DFT results

We ran DFT (r2SCAN) on Pb2BiPO6 (No. 123) (in the Pb2BiVO6 lattice) and found that its N(E_F) is 0.166 states/eV per atom. When fcc cobalt is calculated with DFT-LDA (remark: doubtful), the N(E_F) is 1.174 states/eV per atom. When cobalt monoboride (No. 62) is calculated with DFT (PBEsol), the N(E_F) is 0.099 states/eV per atom. We ran DFT (r2SCAN) on Sr2ZrRuO6 (No. 123) (P4/mmm symmetry prior to optimization) and found that its N(E_F) is 0.243 states/eV per atom, its spin polarisation near the Fermi level is -90.03 % and its largest atomic spin magnetic moment is 1.194 Bohr magnetons. When Zr3N (No. 167) is calculated with DFT (r2SCAN), the N(E_F) is 0.760 states/eV per atom. We ran DFT (PBE) on RuMoP (P-62m) (on the lattice of ZrMoP) and found that its N(E_F) is 1.098 states/eV per atom, its spin polarisation near the Fermi level is -24.59 % and its largest atomic spin magnetic moment is 0.410 Bohr magnetons. When ordered NiGe0.5Si0.5 (No. 11) is calculated with DFT (r2SCAN), the N(E_F) is 0.253 states/eV per atom. We ran DFT (PBEsol) on CoFe (Cmm2) (+3% biaxial strain in the (010) plane) and found that its N(E_F) is 1.090 states/eV per atom, its spin polarisation near the Fermi level is -63.16 %, its largest atomic spin magnetic moment is 2.550 Bohr magnetons and its mean in-plane normal stress in the tension-positive convention is 10.51 GPa. Measurements on unstrained CoFe (Pm-3m) find an ordered moment of 2.8 μB (for Fe, ordered alloy, approximate, neutron diffraction and magnetization). We ran PBE+SOC on NiRhZnSi (No. 216) (at 6 GPa) and found that its N(E_F) is 0.512 states/eV per atom and its average band velocity magnitude at E_F is 6.371 10⁵ m/s. When Si4Ge3C (No. 215) (+1.5% biaxial strain parallel to (001)) is calculated with r2SCAN+rVV10, the N(E_F) is 0.034 states/eV per atom, the elastic strain energy is 4.860 meV/atom and the mean in-plane normal stress in the tension-positive convention is 2.836 GPa. When WSiC2 (No. 156) is calculated with PBEsol+SOC, the N(E_F) is 0.240 states/eV per atom and the average band velocity magnitude at E_F is 4.822 10⁵ m/s. We ran LAK on zinc-blende tantalum carbide and found that its N(E_F) is 0.301 states/eV per atom and its average band velocity magnitude at E_F is 7.954 10⁵ m/s. We ran DFT-LDA on La2MnAlO6 (No. 123) and found that its N(E_F) is 0.313 states/eV per atom, its spin polarisation near the Fermi level is -61.01 % and its largest atomic spin magnetic moment is 2.259 Bohr magnetons. When PtRu2GaAl2 (Cmmm) (at 5 GPa) is calculated with DFT (r2SCAN), the N(E_F) is 0.197 states/eV per atom. When VN (P63/mmc) (at 9 GPa) is calculated with DFT-LDA, the N(E_F) is 0.485 states/eV per atom. When α-Ta2C (P-3m1) (-2.4% biaxial strain in the (0001) plane) is calculated with DFT (r2SCAN), the N(E_F) is 0.240 states/eV per atom. We ran LDA+SOC on YHfZr3AlN2 (No. 156) (at 15 GPa) and found that its N(E_F) is 0.522 states/eV per atom. We ran DFT (r2SCAN) on Ag2Cl (No. 164) and found that its N(E_F) is 0.161 states/eV per atom and its average band velocity magnitude at E_F is 8.926 10⁵ m/s. When PtPdZn2 (No. 47) (+1% biaxial strain parallel to (001)) is calculated with WC, the N(E_F) is 0.198 states/eV per atom, the average band velocity magnitude at E_F is 11.27 10⁵ m/s, the elastic strain energy is 2.910 meV/atom and the mean in-plane normal stress in the tension-positive convention is 3.179 GPa. When δ′-dititanium nitride (No. 141) is calculated with DFT (r2SCAN), the N(E_F) is 0.409 states/eV per atom. We ran DFT (PBEsol) on Pd3Cd3Sb2 (No. 6) and found that its N(E_F) is 0.396 states/eV per atom. We ran DFT (PBE) on Zr2Nb3C2N3 (Cm) (+4.5% uniaxial strain along [100]) and found that its N(E_F) is 0.391 states/eV per atom. We ran DFT (PBEsol) on NbGe2 (I4/mmm) (started as Immm) and found that its N(E_F) is 0.311 states/eV per atom and its average band velocity magnitude at E_F is 7.115 10⁵ m/s. We ran DFT (PBE) on NiZnSn2 (No. 164) and found that its N(E_F) is 0.417 states/eV per atom, its average band velocity magnitude at E_F is 8.438 10⁵ m/s, its G_VRH is 33.49 GPa, its Young's modulus (Voigt–Reuss–Hill average) is 87.07 GPa, its C11 is 115.8 GPa and its C12 is 57.66 GPa.